With DFT-PBEsol, we obtain for lithium tetrathiophosphate in I$\bar{4}$2m, tetragonal (-2% axial strain in the [110] direction) a mean transverse strain of 0.764 %.

With DFT-r2SCAN, we obtain for magnesium germanium nitride in R3m, rhombohedral ((0001) biaxial strain, ε = +0.8%) a lowest optical phonon at the zone centre (negative if imaginary) of 164.8 cm⁻¹.

With DFT-r2SCAN, we obtain for CuAl$_2$B$_6$ in C2/m, monoclinic a density of states within about 0.2 eV of the Fermi level of 0.165 states/eV per atom.

Calculations on InGa$_2$AlSb$_4$ in Cm, monoclinic (+1.5% axial strain in the [100] direction) with DFT-PBE yield an energy relative to the unstrained cell of 1.636 meV/atom and a uniaxial stress, positive in tension of 1.130 GPa.

Calculations on Li2TeO4 in Cmcm with revPBE yield a mean electron effective mass of 0.58 m_e.

Calculations on barium copper tin selenide in Ama2, orthorhombic with DFT-PBE yield a longest distance from Sn to its first shell of neighbours of 2.614 Å.

Calculations on diamond-cubic Ge in Fd-3m with DFT (LDA) yield a shear modulus (Hill average) of 55.04 GPa, a Young's modulus (Hill average) of 131.8 GPa, an elastic constant C11 of 127.7 GPa, an elastic constant C12 of 45.11 GPa and an elastic constant C44 of 66.73 GPa. In the lab, Ge (Fd-3m) shows a shear modulus of 56.4 GPa (treated as isotropic solid), a Young's modulus of 129 GPa, a C11 of 128.53 GPa (single crystal, 293 K, high purity), a C12 of 48 GPa (single crystal, 300 K) and a C44 of 66.8 GPa (single crystal, 298 K).

Calculations on CdIn in P$\bar{6}$m2, hexagonal with DFT-PBE yield a density of states within about 0.2 eV of the Fermi level of 0.450 states/eV per atom and a mean Fermi velocity of 12.63 10⁵ m/s.

Calculations on ordered Zn$_{0.5}$Cd$_{0.5}$O in P4/mmm, tetragonal with PET-OMat-S (machine-learned potential) yield a volume of 12.2 Å³/atom.

With PET-OMAD-S (machine-learned potential), we obtain for Cs$_2$SrSnCl$_6$ in P4/mmm, tetragonal a shear modulus (Hill average) of 10.43 GPa, a Young's modulus (Hill average) of 27.24 GPa, an elastic constant C11 of 55.50 GPa, an elastic constant C12 of 7.21 GPa, an elastic constant C13 of 7.57 GPa and an elastic constant C33 of 54.49 GPa.

With DFT-PBE, we obtain for ordered Ga$_{0.2}$Al$_{0.8}$Sb in I$\bar{4}$, tetragonal a calculated smallest direct gap of 0.936 eV. In the lab, Ga0.2Al0.8Sb (alloy, F-43m) shows a band gap of 1.49 eV (300 K, cast ingot, p-type 8.6e17 to 2.8e18 cm-3, optical).

With DFT-PBE, we obtain for GeIn$_2$S$_2$Te$_2$ in Imm2, orthorhombic a density of states within about 0.2 eV of the Fermi level of 0.278 states/eV per atom.

Calculations on a nanosheet of PdTaVS$_6$ with DFT-r2SCAN (remark: doubtful: it includes the strain energy of another functional's geometry) yield a formation energy of -0.77 eV/atom.

With DFT-PBE, we obtain for a nanosheet of LaYGeI$_2$ (isotropic in-plane strain of -0.75%) a calculated smallest direct gap of 0.462 eV.

With PBE0@PBE, we obtain for HfSeS in P$\bar{3}$m1, trigonal a calculated band gap of 1.55 eV.

Calculations on SbB3N4 in P-6m2 (on the lattice of AlB3N4) with GFN1-xTB (tight binding) (remark: doubtful: it relaxed to a cell whose proportions differ from the given one's by over 8%) yield a density of states within about 0.2 eV of the Fermi level of 0.128 states/eV per atom.